formula  symmetry  case  functional  remark  result
tetragonal Au3Cu2Ge  P4/mmm, #123  -  PBEsol  -  near-Fermi-level density of states (DOS, window half-width ≈ 0.2 eV) 0.324 states/eV per atom
cubic MoNb2Ti  F-43m, #216  -  mBEEF  -  near-Fermi-level density of states (DOS, window half-width ≈ 0.2 eV) 1.501 states/eV per atom; average band velocity magnitude at EF 4.461 10⁵ m/s
(11-20)-oriented AlCHf2 MAX phase surface  -  4.9 Å thick  HSE12  -  near-Fermi-level density of states (DOS, window half-width ≈ 0.2 eV) 0.399 states/eV per atom
BaZn  -  film, in (110) orientation,, thickness ≈ 11 Å, Ca substituted for the outermost Ba  HSE06  -  near-Fermi-level density of states (DOS, window half-width ≈ 0.2 eV) 0.590 states/eV per atom
(10-10)-oriented trigonal ordered Zr0.5Ti0.5N surface  P-3m1, #164  3.6 Å thick  LDA  -  near-Fermi-level density of states (DOS, window half-width ≈ 0.2 eV) 0.717 states/eV per atom
NiAlP  F-43m  (110) surface, 11.5 Å film  LDA  -  near-Fermi-level density of states (DOS, window half-width ≈ 0.2 eV) 0.203 states/eV per atom
tetragonal FePt2Zn  P4/mmm, #123  -  WC  -  near-Fermi-level density of states (DOS, window half-width ≈ 0.2 eV) 0.480 states/eV per atom; average band velocity magnitude at EF 5.474 10⁵ m/s; degree of spin polarisation around EF -36.73 %; largest on-site spin moment 2.890 μ_B
Mo2CSi  P-6m2  (11-20) surface, 4.4 Å film  HISS  -  near-Fermi-level density of states (DOS, window half-width ≈ 0.2 eV) 0.483 states/eV per atom
HfTa3WC5  I4mm  (110) surface, 8.9 Å film  rev-vdW-DF2  -  near-Fermi-level density of states (DOS, window half-width ≈ 0.2 eV) 0.329 states/eV per atom
(100)-oriented tetragonal C4Ta2TiW surface  I-4m2, #119  8.8 Å thick  HSE06  doubtful  near-Fermi-level density of states (DOS, window half-width ≈ 0.2 eV) 0.303 states/eV per atom
(110)-oriented tetragonal CoGaTi2 surface  P4/mmm, #123  7.8 Å thick  v2-sregTM  -  near-Fermi-level density of states (DOS, window half-width ≈ 0.2 eV) 0.987 states/eV per atom
(001)-oriented monoclinic MoRu6 surface  C2/m, #12  11.9 Å thick  PBEsol  -  near-Fermi-level density of states (DOS, window half-width ≈ 0.2 eV) 1.163 states/eV per atom
(11-20)-oriented rhombohedral C4Nb2TaW surface  R3m, #160  6.3 Å thick  HSE06  -  near-Fermi-level density of states (DOS, window half-width ≈ 0.2 eV) 0.294 states/eV per atom
(0001)-oriented hexagonal CuPd3 surface  P6_3/mmc, #194  6.7 Å thick  BEEF-vdW  doubtful  near-Fermi-level density of states (DOS, window half-width ≈ 0.2 eV) 1.530 states/eV per atom
(110)-oriented orthorhombic AsCoMg surface  Pnma, #62  5.0 Å thick  HSE06  -  near-Fermi-level density of states (DOS, window half-width ≈ 0.2 eV) 0.147 states/eV per atom; degree of spin polarisation around EF -56.33 %; largest on-site spin moment 1.810 μ_B
(11-20)-oriented hexagonal CuGeTi surface  P6_3mc, #186  4.1 Å thick  PBEsol  -  near-Fermi-level density of states (DOS, window half-width ≈ 0.2 eV) 0.995 states/eV per atom
Cu8Sb  -  film, in (110) orientation,, thickness ≈ 11 Å, Mn substituted for the outermost Cu  PBEsol  -  near-Fermi-level density of states (DOS, window half-width ≈ 0.2 eV) 0.687 states/eV per atom; degree of spin polarisation around EF -25.24 %; largest on-site spin moment 3.524 μ_B
(110)-oriented tetragonal CoFe4Zr5 surface  P4/mmm, #123  6.6 Å thick  r2SCAN  doubtful  near-Fermi-level density of states (DOS, window half-width ≈ 0.2 eV) 0.933 states/eV per atom; degree of spin polarisation around EF -40.74 %
(010)-oriented monoclinic Ni7Zn3 surface  C2/m, #12  5.4 Å thick  r2SCAN  -  near-Fermi-level density of states (DOS, window half-width ≈ 0.2 eV) 0.784 states/eV per atom; degree of spin polarisation around EF -53.21 %; largest on-site spin moment 0.889 μ_B
(10-10)-oriented hexagonal Fe3RuY2 surface  P6_3/mmc, #194  13.1 Å thick  r2SCAN  -  near-Fermi-level density of states (DOS, window half-width ≈ 0.2 eV) 0.741 states/eV per atom; degree of spin polarisation around EF -37.10 %; largest on-site spin moment 2.978 μ_B
rutile-type PdF2  P42/mnm  (001) surface, 6.9 Å film  WC  -  near-Fermi-level density of states (DOS, window half-width ≈ 0.2 eV) 0.879 states/eV per atom
(110)-oriented tetragonal Sc4Y surface  I4/mmm, #139  9.3 Å thick  HSE06  -  near-Fermi-level density of states (DOS, window half-width ≈ 0.2 eV) 1.551 states/eV per atom
Ag5Au6In  -  film, in (001) orientation,, thickness ≈ 12 Å, indexed as {110} in the underlying tetragonal cell, Cu substituted for the outermost Au  HSE06  doubtful  near-Fermi-level density of states (DOS, window half-width ≈ 0.2 eV) 0.248 states/eV per atom
(110)-oriented tetragonal Ba4Mg5Y surface  P4/mmm, #123  11.6 Å thick  PBEsol  -  near-Fermi-level density of states (DOS, window half-width ≈ 0.2 eV) 1.158 states/eV per atom
Co3Pd  -  film, in (0001) orientation,, thickness ≈ 8 Å, W substituted for the outermost Pd  PBEsol  -  near-Fermi-level density of states (DOS, window half-width ≈ 0.2 eV) 1.262 states/eV per atom; degree of spin polarisation around EF -45.53 %; largest on-site spin moment 1.319 μ_B
RuPdGa2  P4/mmm  (110) surface, 10.8 Å film  WC  doubtful  near-Fermi-level density of states (DOS, window half-width ≈ 0.2 eV) 0.458 states/eV per atom
(11-20)-oriented rhombohedral Co2Ni3Pt2 surface  R-3m, #166  6.5 Å thick  PBEsol  -  near-Fermi-level density of states (DOS, window half-width ≈ 0.2 eV) 1.381 states/eV per atom; degree of spin polarisation around EF -70.12 %; largest on-site spin moment 1.983 μ_B
(10-10)-oriented hexagonal Bi2Ca6Pd surface  P-62m, #189  21.7 Å thick  PBEsol  -  near-Fermi-level density of states (DOS, window half-width ≈ 0.2 eV) 0.637 states/eV per atom
(010)-oriented monoclinic Ag7Au2Ga2 surface  C2/m, #12  4.0 Å thick  HSE06  doubtful  near-Fermi-level density of states (DOS, window half-width ≈ 0.2 eV) 0.317 states/eV per atom
(010)-oriented orthorhombic CrMo4W4 surface  Fmmm, #69  18.7 Å thick  vdW-DF-C09  -  near-Fermi-level density of states (DOS, window half-width ≈ 0.2 eV) 0.695 states/eV per atom
(100)-oriented tetragonal AlInMg surface  P4/nmm, #129  6.2 Å thick  LDA  doubtful  near-Fermi-level density of states (DOS, window half-width ≈ 0.2 eV) 0.445 states/eV per atom
tetragonal AuNb3  P4/mmm, #123  -  r²SCAN+SOC  -  near-Fermi-level density of states (DOS, window half-width ≈ 0.2 eV) 0.881 states/eV per atom; average band velocity magnitude at EF 3.701 10⁵ m/s